Calculated properties

Q: What does r2SCAN give for cubic ruthenium aluminide (RuAl) [Pm-3m] (fully relaxed (110)[1-11] shear deformation) (remark: past the first instability in r2SCAN)?
A: The ΔV/V0 at shear strain γ = 21% is 1.9 %, the ΔV/V0 at shear strain γ = 24.5% is 2.5 % and the ΔV/V0 at shear strain γ = 28% is 3.1 %.

Q: What does r2SCAN give for NiSi [Pnma] (MnP-type structure, axes b < a < c, in tension along [011], other stresses relaxed) (remark: the structure may change to another form before the highest stress)?
A: The dilatation at 8.8% applied strain in tension is 3.6 %, the dilatation at 9.4% applied strain in tension is 3.8 %, the dilatation at 10% applied strain in tension is 4.0 %, the dilatation at 11.2% applied strain in tension is 4.3 %, the dilatation at 11.9% applied strain in tension is 4.4 % and the dilatation at 12.5% applied strain in tension is 4.6 %.

Task: estimate the r2SCAN result for SrTiO3 [Pm-3m] (cubic perovskite structure, in tension along [100], other stresses relaxed) (remark: in r2SCAN the structure is unstable, or nearly so, even before it's strained).
Answer: dilatation at 30% applied strain in tension 19.8 %

Q: What does r2SCAN give for a periodically ordered alloy containing 1 As_Si per 32 Si lattice sites in silicon (Si) [Fd-3m] (charge-neutral Si31As cell with I-43m symmetry, under [111] uniaxial tensile stress, remaining stresses zero) (remark: run without spin, though a magnetic state lies lower at the highest stress)?
A: The dilatation at 1% applied strain in tension is 0.5 %, the dilatation at 2.5% applied strain in tension is 1.4 %, the dilatation at 5% applied strain in tension is 3.1 %, the dilatation at 7.5% applied strain in tension is 4.9 %, the dilatation at 10% applied strain in tension is 6.9 % and the dilatation at 12.5% applied strain in tension is 9.0 %.

Task: estimate the r2SCAN result for a periodically ordered alloy containing 1 Cd_Al per 8 Al lattice sites in aluminum nitride (AlN) [P63mc] (wurtzite, charge-neutral Al7CdN8 supercell, space group P3m1, uniaxial tension along [0001], other stress components relaxed).
Answer: dilatation at 1% applied strain in tension 0.5 %, dilatation at 2.5% applied strain in tension 1.2 %, dilatation at 5% applied strain in tension 2.7 %, dilatation at 7.5% applied strain in tension 4.4 %, dilatation at 10% applied strain in tension 6.3 % and dilatation at 12.5% applied strain in tension 8.3 %

Task: estimate the r2SCAN result for hexagonal tantalum nitride (TaN) [P-6m2] (WC-type, [2-1-10] tension under a constant hydrostatic pressure of 8 GPa, other stress components relaxed, stress and strain relative to the hydrostatic state).
Answer: dilatation at 27.5% applied strain in tension 10.9 %

Task: estimate the r2SCAN result for TiAl [P4/mmm] (L10 structure, in tension along [001], other stresses relaxed) (remark: past the first instability in r2SCAN).
Answer: dilatation at 35% applied strain in tension 20.8 %, dilatation at 37.5% applied strain in tension 22.8 %, dilatation at 40% applied strain in tension 24.7 %, dilatation at 42.5% applied strain in tension 26.7 % and dilatation at 45% applied strain in tension 28.5 %

Task: estimate the r2SCAN result for cubic rhodium (Rh) [Fm-3m] (fully relaxed (111)[11-2] shear deformation).
Answer: ΔV/V0 at shear strain γ = 1.4% 0.0 %, ΔV/V0 at shear strain γ = 3.5% 0.1 %, ΔV/V0 at shear strain γ = 7% 0.3 %, ΔV/V0 at shear strain γ = 10.5% 0.5 %, ΔV/V0 at shear strain γ = 12.2% 0.7 % and ΔV/V0 at shear strain γ = 14% 0.9 %

Task: estimate the r2SCAN result for rhombohedral lithium tantalate (LiTaO3) [R3c] (LiNbO3 structure, sheared on the (0001) plane in the [2-1-10] direction, all other stresses zero).
Answer: ΔV/V0 at shear strain γ = 1.4% 0.0 %, ΔV/V0 at shear strain γ = 3.5% 0.1 %, ΔV/V0 at shear strain γ = 7% 0.5 %, ΔV/V0 at shear strain γ = 10.5% 1.3 %, ΔV/V0 at shear strain γ = 12.2% 1.9 % and ΔV/V0 at shear strain γ = 14% 2.8 %

Task: estimate the r2SCAN result for a periodically ordered alloy containing 1 Si_Ga per 8 Ga lattice sites in gallium arsenide (GaAs) [F-43m] (charge-neutral Ga7SiAs8 cell with F-43m symmetry, under [111] uniaxial tensile stress, remaining stresses zero).
Answer: dilatation at 15% applied strain in tension 10.1 %, dilatation at 17.5% applied strain in tension 12.4 %, dilatation at 18.8% applied strain in tension 13.6 % and dilatation at 20% applied strain in tension 14.9 %

Q: What does r2SCAN give for an ordered alloy with Ga on 1 of 16 C sites in C [Fd-3m] (neutral C15Ga cell of symmetry F-43m, in shear on (111) along [11-2], other stresses relaxed)?
A: The ΔV/V0 at shear strain γ = 1.4% is 0.0 %, the ΔV/V0 at shear strain γ = 3.5% is 0.0 %, the ΔV/V0 at shear strain γ = 7% is 0.1 %, the ΔV/V0 at shear strain γ = 10.5% is 0.2 %, the ΔV/V0 at shear strain γ = 14% is 0.4 % and the ΔV/V0 at shear strain γ = 17.5% is 0.6 %.

Task: estimate the r2SCAN result for cubic cobalt disilicide (CoSi2) [Fm-3m] (fluorite lattice, [111] tensile loading under constant 4 GPa hydrostatic confinement, all other strains free to relax, stress and strain as increments from the hydrostatic preload) (remark: the structure may change to another form before the highest stress; past the first instability in r2SCAN).
Answer: dilatation at 25% applied strain in tension 11.2 %, dilatation at 27.5% applied strain in tension 12.4 %, dilatation at 30% applied strain in tension 13.6 %, dilatation at 32.5% applied strain in tension 14.6 %, dilatation at 35% applied strain in tension 15.2 % and dilatation at 37.5% applied strain in tension 15.1 %

Q: What does r2SCAN give for Al [Fm-3m] (in compression along [100], other stresses relaxed)?
A: The ΔV/V0 at a compressive strain of 11.2% is -2.0 %, the ΔV/V0 at a compressive strain of 12% is -1.9 %, the ΔV/V0 at a compressive strain of 12.5% is -1.8 %, the ΔV/V0 at a compressive strain of 13% is -1.6 % and the ΔV/V0 at a compressive strain of 14% is -1.1 %.

Q: What does r2SCAN give for InP [F-43m] (in uniaxial strain normal to (100), lateral lattice held)?
A: The dilatation at 36% applied strain in tension is 36.0 %, the dilatation at 39% applied strain in tension is 39.0 %, the dilatation at 42% applied strain in tension is 42.0 % and the dilatation at 45% applied strain in tension is 45.0 %.

Task: estimate the r2SCAN result for W [Im-3m] (in tension along [111], other stresses relaxed).
Answer: dilatation at 1% applied strain in tension 0.4 %, dilatation at 2.5% applied strain in tension 1.0 %, dilatation at 5% applied strain in tension 2.0 %, dilatation at 7.5% applied strain in tension 3.0 %, dilatation at 10% applied strain in tension 4.0 % and dilatation at 12.5% applied strain in tension 5.1 %

Task: estimate the r2SCAN result for MoSi2 [I4/mmm] (C11b structure, in compression along [100], other stresses relaxed) (remark: past the first instability in r2SCAN).
Answer: ΔV/V0 at a compressive strain of 12% -6.4 %, ΔV/V0 at a compressive strain of 14% -6.8 %, ΔV/V0 at a compressive strain of 15.1% -6.7 %, ΔV/V0 at a compressive strain of 16% -6.6 %, ΔV/V0 at a compressive strain of 16.2% -1.8 % and ΔV/V0 at a compressive strain of 16.5% -1.1 %

Task: estimate the r2SCAN result for cubic titanium nitride (TiN) [Fm-3m] (uniaxial deformation normal to the (111) planes, Poisson effect suppressed).
Answer: dilatation at 1.2% applied strain in tension 1.2 %, dilatation at 3% applied strain in tension 3.0 %, dilatation at 6% applied strain in tension 6.0 %, dilatation at 9% applied strain in tension 9.0 % and dilatation at 12% applied strain in tension 12.0 %

Task: estimate the r2SCAN result for Cu [Fm-3m] (in biaxial tension in (111), equal strains in the plane, free along its normal).
Answer: volumetric strain under a biaxial strain of 0.8% 1.0 %, volumetric strain under a biaxial strain of 2% 2.6 %, volumetric strain under a biaxial strain of 4% 5.0 %, volumetric strain under a biaxial strain of 6% 7.4 %, volumetric strain under a biaxial strain of 8% 9.6 % and volumetric strain under a biaxial strain of 10% 11.8 %

Q: What does r2SCAN give for trigonal silica (SiO2) [P3121] (α-quartz structure, uniaxial strain perpendicular to the (10-10) plane, in-plane lattice parameters fixed)?
A: The dilatation at 27% applied strain in tension is 27.0 %, the dilatation at 30% applied strain in tension is 30.0 %, the dilatation at 33% applied strain in tension is 33.0 %, the dilatation at 36% applied strain in tension is 36.0 % and the dilatation at 36.8% applied strain in tension is 36.7 %.

Q: What does r2SCAN give for rhombohedral alumina (Al2O3) [R-3c] (corundum structure, uniaxial compression along [10-10], all other stress components relaxed) (remark: past the first instability in r2SCAN)?
A: The ΔV/V0 at a compressive strain of 20% is -11.4 %, the ΔV/V0 at a compressive strain of 22% is -12.6 %, the ΔV/V0 at a compressive strain of 24% is -13.9 %, the ΔV/V0 at a compressive strain of 25% is -14.5 % and the ΔV/V0 at a compressive strain of 25.5% is -14.3 %.

Task: estimate the r2SCAN result for cubic iridium (Ir) [Fm-3m] (fully relaxed (111)[11-2] shear deformation).
Answer: ΔV/V0 at shear strain γ = 1.4% 0.0 %, ΔV/V0 at shear strain γ = 3.5% 0.1 %, ΔV/V0 at shear strain γ = 7% 0.3 % and ΔV/V0 at shear strain γ = 10.5% 0.6 %

Q: What does r2SCAN give for cubic germanium (Ge) [Fd-3m] (fully relaxed (110)[001] shear deformation)?
A: The ΔV/V0 at shear strain γ = 21% is 1.9 %, the ΔV/V0 at shear strain γ = 24.5% is 2.4 %, the ΔV/V0 at shear strain γ = 28% is 3.3 % and the ΔV/V0 at shear strain γ = 31.5% is 4.2 %.

Q: What does r2SCAN give for cubic tantalum (Ta) [Im-3m] (fully relaxed (123)[11-1] shear deformation)?
A: The ΔV/V0 at shear strain γ = 11.4% is 0.4 %, the ΔV/V0 at shear strain γ = 12.2% is 0.5 %, the ΔV/V0 at shear strain γ = 14% is 0.6 %, the ΔV/V0 at shear strain γ = 17.5% is 1.1 %, the ΔV/V0 at shear strain γ = 21% is 1.5 % and the ΔV/V0 at shear strain γ = 23% is 1.7 %.

Task: estimate the r2SCAN result for cubic niobium nitride (NbN) [Fm-3m] (tensile loading in the [100] direction, uniaxial stress state) (remark: in r2SCAN the structure is unstable, or nearly so, even before it's strained).
Answer: dilatation at 15% applied strain in tension 9.4 %

Q: What does r2SCAN give for GaN [P63mc] (wurtzite structure, under a constant hydrostatic pressure of 4 GPa, in tension along [2-1-10], other stresses relaxed, stress and strain counted from the hydrostatic state)?
A: The dilatation at 26.2% applied strain in tension is 3.6 %.

Task: estimate the r2SCAN result for hexagonal silicon nitride (Si3N4) [P63/m] (β-Si3N4 structure, equibiaxial tensile strain in the (11-20) plane, out-of-plane lattice relaxed) (remark: past the first instability in r2SCAN).
Answer: volumetric strain under a biaxial strain of 18% 20.9 %, volumetric strain under a biaxial strain of 20% 22.5 % and volumetric strain under a biaxial strain of 20.5% 22.4 %

Task: estimate the r2SCAN result for cubic nickel monoaluminide (NiAl) [Pm-3m] ((111) biaxial tension, equal in-plane strains, zero out-of-plane normal stress).
Answer: volumetric strain under a biaxial strain of 0.8% 1.2 %, volumetric strain under a biaxial strain of 2% 3.1 %, volumetric strain under a biaxial strain of 4% 6.4 %, volumetric strain under a biaxial strain of 6% 9.9 % and volumetric strain under a biaxial strain of 8% 13.5 %

Q: What does r2SCAN give for AlAs [F-43m] (in tension along [110], other stresses relaxed)?
A: The dilatation at 1% applied strain in tension is 0.5 %, the dilatation at 2.5% applied strain in tension is 1.2 %, the dilatation at 5% applied strain in tension is 2.4 %, the dilatation at 7.5% applied strain in tension is 3.4 %, the dilatation at 10% applied strain in tension is 4.4 % and the dilatation at 12.5% applied strain in tension is 5.2 %.

Q: What does PBEsol give for hexagonal cobalt (Co) [P63/mmc] (compressive loading in the [0001] direction, uniaxial stress state)?
A: The ΔV/V0 at a compressive strain of 0.8% is -0.4 %, the ΔV/V0 at a compressive strain of 2% is -1.1 %, the ΔV/V0 at a compressive strain of 4% is -2.1 %, the ΔV/V0 at a compressive strain of 6% is -2.9 %, the ΔV/V0 at a compressive strain of 8% is -3.5 % and the ΔV/V0 at a compressive strain of 10% is -4.0 %.

Q: What does r2SCAN give for cubic niobium (Nb) [Im-3m] (fully relaxed (123)[-1-11] shear deformation) (remark: the structure may change to another form before the highest stress)?
A: The ΔV/V0 at shear strain γ = 2.4% is 0.0 %, the ΔV/V0 at shear strain γ = 3.5% is 0.1 %, the ΔV/V0 at shear strain γ = 5.2% is 0.1 %, the ΔV/V0 at shear strain γ = 7% is 0.1 %, the ΔV/V0 at shear strain γ = 10.5% is 0.3 % and the ΔV/V0 at shear strain γ = 14% is 0.5 %.

Task: estimate the r2SCAN result for CeO2 [Fm-3m] (fluorite-type structure, in shear on (001) along [110], other stresses relaxed).
Answer: ΔV/V0 at shear strain γ = 21% 2.9 %

Q: What does r2SCAN give for hexagonal silicon carbide (SiC) [P63mc] (4H polytype, [0001] uniaxial tension, all other stress components zero)?
A: The dilatation at 15% applied strain in tension is 14.1 %, the dilatation at 16.2% applied strain in tension is 15.4 % and the dilatation at 17.5% applied strain in tension is 16.7 %.